Simulation summary

amorphous In-Ga-Zn-O (In:Ga:Zn = 2:1:3), O atom (neighbours Zn at 1.93 Å (which has 4 O), Zn at 1.96 Å (4 O), Zn at 2.00 Å (4 O), In at 2.29 Å (5 O); 2.48 Å from the defect) at an O vacancy (charge +2; the missing O was bonded to 1 In, 1 Ga and 2 Zn; nearest metals Zn at 2.1 Å, Zn at 2.1 Å, In at 2.4 Å, Ga at 2.6 Å and In at 3.0 Å); DFT-r2SCAN (remark: not checked against measurements; a learned potential made the glass; without the cell's charged background, about 0.2 eV higher per unit of positive charge; with the core hole its sign may differ); initial-state chemical shift of the O 1s binding energy from its mean in the defect-free film: 0.48 eV; initial-state chemical shift of the O 1s XPS binding energy from the same atom's defect-free value: 0.49 eV
single Ag adatom on a 1-ML pseudomorphic Ag film on Mo(110); transition-state theory on RPBE with r2SCAN+rVV10's prefactor (remark: not checked against measurements; the clean slab's structure differs between functionals; the added element's arrangement is assumed; only a scale, as the barrier is under 3 kT); rate constant k_hop(400 °C) per path, easiest direction: 1.1e+11 s⁻¹
adlayer of acac on Ru/Si-terminated CsCl-type RuSi(110), 1.7 nm² cell, acac: acetylacetonate; optB88-vdW//rev-vdW-DF2 (remark: not checked against measurements); average formation energy per adsorbate at a coverage of 0.6 nm⁻², relative to gas-phase CH4, H2O and H2: 4.30 eV; average formation energy per adsorbate at a coverage of 1.2 nm⁻², relative to gas-phase CH4, H2O and H2: 4.24 eV; average formation energy per adsorbate at a coverage of 1.8 nm⁻², relative to gas-phase CH4, H2O and H2: 4.23 eV; average formation energy per adsorbate at a coverage of 2.4 nm⁻², relative to gas-phase CH4, H2O and H2: 4.32 eV; average formation energy per adsorbate at a coverage of 2.9 nm⁻², relative to gas-phase CH4, H2O and H2: 4.37 eV; average formation energy per adsorbate at a coverage of 3.5 nm⁻², relative to gas-phase CH4, H2O and H2: 4.60 eV
wurtzite AlN with 8.33% La on the cation sublattice, stress-free, one quasi-random Al44La4N48 cell; DFT-PBEsol; longitudinal sound velocity v33^D: 9.45 km s⁻¹
bixbyite In2O3 (space group Ia-3), Fe at the In position (Fe_In), on the In site with 6 O neighbours at a mean 2.19 Å, net spin 4 μB at charge +1 and 5 μB at charge 0; HISS + one-dimensional multiphonon theory with HSE06 coupling (remark: the host also self-traps holes; such values missed their lab check badly, and real capture can be far faster); σp (direct multiphonon, 300 K, q = 0): 3.8e-15 cm²
Langmuir–Hinshelwood step Ni(CH2CHCH2)* + H* → Ni* + CH3CHCH2* on Si-terminated NiSi2(111); optB88-vdW//rev-vdW-DF2 (remark: the same calculation in rev-vdW-DF2 missed its lab check; the saddle is only one stage's, and another may be higher; DFT didn't follow the whole path); activation energy relative to the separately adsorbed reactants: 2.14 eV
tetragonal LaNi2Si2 (space group I4/mmm), r2SCAN structure; r2SCAN + Boltzmann transport with a constant mean free path (remark: not checked against measurements); [ρ(B) − ρ(0)]/ρ(0) (orbital, B ⊥ J, mean of three axes, Bλ = 100 T nm): 1.0 %; [ρ(B) − ρ(0)]/ρ(0) (orbital, B ⊥ J, mean of three axes, Bλ = 1000 T nm): 20 %; orbital magnetoresistance with field parallel to current (average of three axes, B times mean free path = 100 T nm): 0.36 %; orbital magnetoresistance with field parallel to current (average of three axes, B times mean free path = 1000 T nm): 7.0 %
one Ta atom on free-standing monolayer 1H-WSe2 with a vacancy of one W and all its six Se neighbours; rev-vdW-DF2 on r2SCAN+rVV10 geometries (remark: the same calculation in r2SCAN+rVV10 missed its lab check; may not be converged; the empty opening is metastable); energy at the penetration transition state, referenced to the free atom: -9.04 eV; transition-state energy for passing through the sheet, relative to an adatom on the pristine sheet: -7.21 eV